Simulation summary

According to rev-vdW-DF2, ordered Sb2Se1.25S0.25Te1.5 (No. 8) has a mean distance from Se to its 3 nearest neighbours of 2.848 Å and a mean distance from S to its 3 nearest neighbours of 2.722 Å. At the HSE06 hybrid DFT level, a Hf_Ir center in Ir3Nb (No. 221) (1 out of 24) shows a substitution energy of 0.95 eV. According to SevenNet-0 (machine-learned potential), a N_P center (site 1 of 4) in AlGa5P6 (No. 25) (1 out of 12) has a substitution energy of 0.69 eV. According to DFT (PBEsol), Ga3AlAs3Sb (R3m) has a lowest optical phonon at the zone centre (negative if imaginary) of 41.41 cm⁻¹. At the DSH level, ZnSiAsP (I212121) shows a theoretical band gap of 1.83 eV. At the r2SCAN+SOC level, an Ir_In center in phi-In2Ag (1 out of 16) shows a density of states within about 0.4 eV of the Fermi level of 0.373 states/eV per atom. At the HISS level, a Ga2NP(110) slab (No. 26) (film thickness 6.1 Å) shows an ionization energy of 6.33 eV. According to DFT (PBEsol), a V_Sc[0] center (site 1 of 2) in In3Sc2YN6 (No. 99) (48 atoms per supercell) has a theoretical widest gap near the Fermi level of 0.481 eV and a theoretical gap between filled and empty levels of 0.000 eV. According to MACE-MPA-0 (machine-learned potential), Ag2Y3La (No. 123) has a volume of 27.8 Å³ per atom. According to r2SCAN meta-GGA, an Ag_Pb center (3-fold site) in tetragonal Pb3O4 (1 out of 12) has a net spin moment of the cell of 1 μB and a largest spin moment on one atom of 0.415 μB. At the HLE17 level, an Al_P[0] center (site 2 of 3) in ordered In0.5Al0.5BP2 (No. 25) (32 atoms per supercell) shows a theoretical widest gap near the Fermi level of 0.733 eV and a theoretical gap between filled and empty levels of 0.733 eV. At the r2SCAN+rVV10 level, a Bi_Se center (site 3 of 3) in ordered CsLaS0.5Se1.5 (No. 156) (1 out of 12) shows a net spin moment of the cell of 1 μB and a largest spin moment on one atom of 0.509 μB. According to r2SCAN+D3(BJ), an Al_Zn center (site 2 of 4) in Zn4BeSe3Te2 (No. 44) (1 out of 12) has a theoretical widest gap near the Fermi level of 1.684 eV and a theoretical gap between filled and empty levels of 0.000 eV. According to r2SCAN meta-GGA, an O_i[0] center in Nb2HfB4 (No. 71) (35 atoms per supercell) has a density of states within about 0.4 eV of the Fermi level of 0.184 states/eV per atom. At the r2SCAN meta-GGA level, Co substituting for In in zinc-blende InSb (F-43m) (1 in 16) shows a lattice constant a of 6.508 Å, a mean distance from the doped site to its 4 nearest neighbours of 2.579 Å and a change in volume per atom of -2.234 %. At the r2SCAN meta-GGA level, a LaCaSe2(001) slab (No. 141) (film thickness 14.8 Å) shows a work function of 2.18 eV.